Simulation summary

Cu(111) (A1)/IrAl(110) (CsCl prototype) heterojunction, bottom-up sequence, lattice matching 12:5 (surface cells), largest strain 1.7%, in-plane rotation of close-packed rows 5° per successive crystal
functional: RPBE
remark: the same calculation in r2SCAN missed its lab check; an idealized interface
adhesion work of IrAl atop Cu: 2.43 J m-2

fcc Cu(001) / fcc Ir(001) interface, bottom-up sequence, lattice matching 10:9 (surface cells), largest strain 1%, in-plane rotation of close-packed rows 18° per successive crystal
functional: r2SCAN
remark: this method missed its lab check; an idealized interface
Wad (Ir on Cu): 3.74 J m-2